First-principles data

Crystal, Space group, System, Functional, Remark, Result
Ba4Zn3Al, Pmm2, +0.75% shear strain between [100] and [001], r²SCAN, -, density of states within about 0.2 eV of the Fermi level 0.706 states/eV per atom; energy relative to the unstrained cell -0.011 meV/atom; shear stress 0.047 GPa
Al8AuPd7, "Cm, no. 8", -, r²SCAN, -, volume 16 Å³ per atom
AgHSe, "Cc, no. 9", -, r²SCAN, doubtful: it relaxed to a cell whose proportions differ from the given one's by over 8%, mean electron effective mass 0.18 electron masses
V5W2, "R-3m, no. 166", -, HSE12s+SOC, -, density of states within about 0.2 eV of the Fermi level 0.995 states/eV per atom
Mg3S4Se2Zn3, "P3m1, no. 156", +1% [1-100] uniaxial strain, r²SCAN, -, volume 22 Å³ per atom
ordered In0.2Al0.8P0.2Sb0.8, "I-4, no. 82", under an applied pressure of 1 GPa, GW (G0W0 from HSE06), -, computed band gap 1.8 eV
Ni5Pd, "P4/mmm, no. 123", ferromagnetically ordered, MS-B86bl, -, net magnetic moment 0.6 μB per atom
MoPtTi2, "P4/mmm, no. 123", -, PBEsol, -, bulk modulus 202 GPa
PdSn3, "Cmce, no. 64", biaxially strained by +1% in the (001) plane, r²SCAN, -, longest distance from Pd to its first shell of neighbours 2.966 Å; strain normal to the (001) plane -0.718 %
ZnRhTe, F-43m, +2.4% biaxial strain in the (110) plane, PBEsol, doubtful: the differences between the cells may be largely numerical noise or rounding, density of states within about 0.2 eV of the Fermi level 0.454 states/eV per atom
Nb4CoPt3Al4, Pm, "-2.4% uniaxial strain along [010], other dimensions held", r²SCAN, -, mean distance to the nearest neighbour 2.490 Å; shortest distance from Pt to its first shell of neighbours 2.389 Å; longest distance from Pt to its first shell of neighbours 2.532 Å
h-Al2Ti, -, -, PBEsol+DMFT, -, largest lasting moment of a d shell in the paramagnet 0.121 μB; largest instantaneous moment of a d shell 1.651 μB; mass enhancement of the quasiparticles 1.157
zirconium ditelluride, "P-3m1, no. 164", -, optB88-vdW, without LO-TO splitting, highest zone-center phonon frequency 206 cm⁻¹
GeO6PbTe, "P-6c2, no. 188", -, r²SCAN, -, mean electron effective mass 0.41 electron masses
AsCsNaRb, "P63mc, no. 186", -, r2SCAN+D3(BJ)-ATM, doubtful, hole mass (harmonic mean over directions) 1.153 m_e
K3O4Rh, "I4/mmm, no. 139", -, r²SCAN, -, density of states within about 0.2 eV of the Fermi level 0.277 states/eV per atom; spin polarisation near the Fermi level 97.81 %; largest spin moment on one atom 0.927 μB
manganese disulfide, "P63mc, no. 186", up-down-up-down spin configuration, r2SCAN+rVV10, -, net magnetic moment 0.0 μB per atom
ordered Cs1.5Rb0.5IrClBr5, "Pmm2, no. 25", -, LDA, doubtful: the smearing may have much effect on the result, spin polarisation near the Fermi level -7.81 %; largest spin moment on one atom 0.246 μB
BaN2O8Si, "C2/m, no. 12", -, SevenNet-0 (machine-learned potential), -, lowest optical phonon at the zone centre (negative if imaginary) 76.09 cm⁻¹
CaCrS2, "P4/nmm, no. 129", -, LDA, -, density of states within about 0.2 eV of the Fermi level 0.571 states/eV per atom; spin polarisation near the Fermi level -16.94 %; largest spin moment on one atom 2.346 μB
ordered Sr0.25Ca0.75S, "Cmmm, no. 65", -, PET-OMat-S (machine-learned potential), -, formation energy -2.1 eV per atom
Mn7Pd9, "I4/mmm, no. 139", -, PBEsol+DMFT, not the ground state, largest lasting moment of a d shell in the paramagnet 4.075 μB; largest instantaneous moment of a d shell 4.149 μB
VW3O8, Immm, -, r²SCAN, -, density of states within about 0.4 eV of the Fermi level 0.315 states/eV per atom; spin polarisation near the Fermi level -21.72 %; largest spin moment on one atom 1.784 μB
BiLuO2, "R-3m, no. 166", "+1.5% [0001] uniaxial strain, lateral dimensions fixed", r²SCAN, -, "density of states within about 0.2 eV of the Fermi level 0.115 states/eV per atom; energy relative to the unstrained cell 2.946 meV/atom; uniaxial stress, positive in tension 3.994 GPa"
Ru5Si4Zr, "P4/mmm, no. 123", +1.12% [001]/[100] shear strain, r²SCAN, -, mean distance to the nearest neighbour 2.515 Å; shortest distance from Zr to its first shell of neighbours 2.857 Å; longest distance from Zr to its first shell of neighbours 3.262 Å
M-type lutetium tantalate, "C2/c, no. 15", biaxially strained by +2% in the (100) plane, B1WC, -, computed band gap 5.5 eV
Al4RhScSn, "P4/mmm, no. 123", biaxially strained by +0.5% in the (100) plane, HISS, -, "density of states within about 0.2 eV of the Fermi level 0.235 states/eV per atom; energy relative to the unstrained cell 0.615 meV/atom; mean in-plane stress, positive in tension 1.143 GPa"
TaNbPt3, P4mm, -, r²SCAN, -, density of states within about 0.2 eV of the Fermi level 0.502 states/eV per atom
titanium diselenide, "Pa-3, no. 205", -, LDA, -, bulk modulus 101 GPa
AsNi3Sr4, "Pmm2, no. 25", -, r²SCAN, -, formation energy -0.3 eV per atom
CoMo4Ni3Si4, "Pm, no. 6", -, PBEsol, -, volume 12 Å³ per atom
YFeB, P4/nmm, +3% biaxial strain in the (001) plane, MS1, -, net magnetic moment 0.4 μB per atom